First-principles data

compound  space group  system  functional  remark  result
monoclinic HfO2  P21/c  Ti–F defect pair (Ti_Hf–F_i), charge -2, spin 1/2, about C1 symmetry, nucleus: Hf with 7 O at 2.01 to 2.32 Å, 3.72 Å from the atom with the most spin  PBEsol on HSE06 geometries  hardly checked against measurements for such a metal; the isotropic part lacks core polarization  isotropic component of the ¹⁷⁷Hf hyperfine tensor 14.6 MHz; ¹⁷⁷Hf anisotropic hyperfine parameter b (A∥ = a + 2b) 0.71 MHz
migration of O atoms along the symmetric Σ7 [-111] tilt grain boundary on the (321) plane in fcc Ir  -  -  PBEsol  the same calculation in r2SCAN missed its lab check  activation energy for migration of interstitial O along [-111] 0.72 eV; activation energy for migration of interstitial O along [1-45] 1.27 eV
a-In–Ga–Zn–O with cation ratio In:Ga:Zn = 1:3:6  -  H atom (neighbours Zn at 1.78 Å (which has 3 O), In at 1.86 Å (4 O); nearest O at 2.70 and 2.70 Å) at an O vacancy holding one H (charge 0; as H on metal; the missing O was bonded to 1 In, 1 Ga and 1 Zn; nearest metals Ga at 2.1 Å, Zn at 2.2 Å, In at 2.2 Å, Zn at 3.3 Å and Zn at 3.5 Å)  LAK on r²SCAN geometries  not checked against measurements; a learned potential made the glass; it may ionize in a larger cell; this form is never the stable one in HSE06  ¹H Fermi contact hyperfine coupling 33.5 MHz; principal ¹H hyperfine coupling constant of least magnitude 27.6 MHz; principal value of A(¹H) with the second-largest magnitude 28.2 MHz; largest-magnitude eigenvalue of the ¹H hyperfine matrix 44.8 MHz
cubic GaAs  -  Ga–Si defect pair (Ga_As–Si_As), charge 0, spin 1/2, about C1 symmetry, nucleus: Ga with 3 As at 2.43 to 2.47 Å and 1 Ga at 2.52 Å, 2.52 Å from the atom with the most spin  r²SCAN on HSE06 geometries  sensitive to the k-mesh  site spin magnetisation (Voronoi-cell integration) 0.139 electrons
SiC  P63mc  F on C's site at the threading edge (a-type) dislocation, 4H polytype, Burgers vector 1/3⟨11-20⟩, line along [0001], glide plane (1-100), lowest core structure found, one defect per 10.1 Å of line  HSE06 on r²SCAN geometries  the same calculation in r2SCAN missed its lab check in Si; may not be converged with the cell's size; a better reconstructed core would probably bind less  Eb to the dislocation (Eb > 0 attractive), EF − E_VBM = 0.97 eV 4.72 eV; Eb to the dislocation (Eb > 0 attractive), EF − E_VBM = 1.89 eV 5.66 eV
Os  P63/mmc  C migration by the interstitial mechanism, in the slowest direction, within the (001) plane  PBEsol + harmonic transition-state theory on rescaled r²SCAN geometries and vibrations  the same calculation in r2SCAN missed its lab check on diffusivities  log10 diffusivity (m²/s, T = 100 °C) -30.0; log10 diffusivity (m²/s, T = 400 °C) -19.3; log10 diffusivity (m²/s, T = 800 °C) -14.4; effective activation energy of diffusivity, −kB d(ln D)/d(1/T), at 400 °C 1.77 eV; log₁₀[D₀/(m² s⁻¹)] at 400 °C -6.1
gaseous Pt(CO)2(py)  -  name: dicarbonyl(pyridine)platinum  G0W0@ωB97X-D3(BJ)//ωB97X-D3(BJ)  not checked against measurements  IE of occupied level 7, numbered from the top with degenerate levels merged 12.2 eV; IE of occupied level 8, numbered from the top with degenerate levels merged 13.8 eV; IE of occupied level 9, numbered from the top with degenerate levels merged 14.6 eV; IE of occupied level 10, numbered from the top with degenerate levels merged 14.6 eV; IE of occupied level 11, numbered from the top with degenerate levels merged 15.0 eV; IE of occupied level 12, numbered from the top with degenerate levels merged 15.1 eV
hydroxylated α-Al2O3(0001) surface with 15.3 bridging OH groups per nm²  -  gain peak (mostly the umbrella of CH3 bonded to Al; the higher in wavenumber of 2 such) in the infrared difference spectrum (after less before, reacting groups only, field normal to the surface, 20 cm-1 line width) of the step O-SiMe3* + Al2Me6 → O-Al2Me5* + SiMe4 (earlier: SiMe3(NMe2) binds at O-H and loses NMe2 as HNMe2), 1.4 nm² cell  r²SCAN+rVV10  not checked against measurements; the product may have lower forms  increase in infrared intensity per cell (equivalent single line of the same height) 21 km/mol
Si(111) surface with all other sites capped by H  -  band of the Si-H stretch of SiH bonded to two Cl and Si (one mode per cell) at the reacting site after the step SiHCl3(g) → SiHCl2* + Cl* (at two neighbouring top atoms (bare Si and bare Si)), 1.2 nm² cell  rev-vdW-DF2  not checked against measurements; the product may have lower forms  surface-normal component of the infrared intensity per cell 1.5 km/mol
AlAs (F-43m) with Te on 1.56% of the As sites (3.4×10²⁰ cm⁻³)  -  periodic array of neutral dopants, at the undoped r2SCAN lattice, no spin-orbit coupling  r2SCAN  the same calculation in HSE06 missed its lab check  computed Eg(doped) − Eg(undoped), taken between host-like band edges -0.007 eV
ordered Ga0.75Al0.25P  P-43m  Li replacing Al, an ordered alloy  HSE06  -  lowest value of q among the stable charge states -2 e
CH2CHCH2 on the Ni-terminated (100) surface of δ-Ni2Si (axes b < a < c) bearing 5.7 SiCl species per nm²  -  1.05 nm² cell  RPBE//rev-vdW-DF2  the same calculation in rev-vdW-DF2 missed its lab check on clean surfaces; the layer rearranges into a higher form than its reference, and a lower one may exist  formation energy referenced to gas-phase CH4 and H2 3.62 eV; shift in adsorption energy vs. the clean surface (positive if weaker) 0.69 eV